formula  case  method  remark  result
hydroxylated hexagonal La₂O₃(0001) surface with 10.0 OH/nm²  band of the O-H stretch of weakly hydrogen-bonded OH bonded to three La (the higher in wavenumber of 2 such; one mode per cell) at the reacting site after the step O-HfCl3* + H2O → O-HfCl2(OH)* + HCl (earlier: HfCl4 binds at O-H and loses Cl as HCl), cell area 1.2 nm²  DFT (PBEsol)  not checked against measurements; one of several forms of this termination; the product may have lower forms; rough, from few k-points  per-cell infrared absorption intensity summed over x and y in the surface plane 50 km/mol
Q³ α-cristobalite SiO₂(101) surface (4.9 SiOH nm⁻²)  band of the bend of OH bonded to Si (mixed with the Si-O stretch of OH bonded to Si; motion of the slab's own bonds; the higher in wavenumber of 2 such; 2 modes per cell) at the reacting site before the step Al-O-H* + HfCl4 → Al-O-HfCl3* + HCl (earlier: AlMe3 monomer binds at O-H and loses Me as CH4, then H2O replaces the grafted group's Me with OH, releasing CH4 (twice)), cell area 1.6 nm²  DFT (PBEsol)  not checked against measurements  out-of-plane IR intensity per cell 19 km/mol
InGaZnO₄ (amorphous, surface OH: 6.9 nm⁻²)  band of the symmetric C-H stretch of CH3 bonded to C (one mode per cell) at the reacting site before the step O-H* + O-ZnEt* → (O)2Zn* + C2H6 (earlier: ZnEt2 binds at O-H and loses Et as C2H6), cell area 1.2 nm²  DFT (PBEsol)  not checked against measurements; one small patch, and a learned potential made the glass  out-of-plane IR intensity per cell 7.3 km/mol
otherwise H-covered Si(110)  band of the antisymmetric deformation of GeH3 bonded to Ge (2 modes per cell) at the reacting site after the step GeH4(g) → GeH3* + H* (at two bonded surface atoms (bare Ge and bare Ge)), 1.3 nm² cell  DFT (PBEsol)  not checked against measurements; the product may have lower forms  out-of-plane IR intensity per cell 2.4 km/mol